r2SCAN predicts that LuTeI (Cmcm, #63) has an electronic permittivity by r2SCAN of 5.55.